β-beryllium oxide
functional: r²SCAN
ε_∞ (r2SCAN): 2.88
experiment: BeO (P63mc): electronic permittivity = 2.95 (square of refractive index)

Sr2CaP2 (Cmc21)
functional: Boltzmann equation in r²SCAN+rVV10
wave-like tunneling fraction of the lattice thermal conductivity at room temperature from the Boltzmann transport equation with r2SCAN: 7.84 %
lattice thermal conductivity anisotropy ratio κ_max/κ_min at room temperature (BTE, r2SCAN): 1.34
worst-direction phonon thermal conductivity k_ph at room temperature (Boltzmann transport, r2SCAN): 1.74 W/m·K
average phonon broadening relative to mode frequency at room temperature from the BTE with the r2SCAN functional: 2.34 %
direction-averaged lattice contribution to the thermal conductivity at room temperature from Boltzmann transport theory at the r2SCAN level: 1.96 W/m·K

CaMgFe₂Ti₄O₁₂ (#71)
functional: r²SCAN+U
heat of formation: -2.9 eV/atom

hexagonal molybdenum phosphide
functional: r²SCAN
crystal density: 7.31 g/cm³
E_hull (compound itself excluded from the hull): -114 meV atom⁻¹
E_coh per atom: 5.22 eV/atom
DOS(E_F): 0.37 per eV per atom
experiment: density = 7.34 g/cm³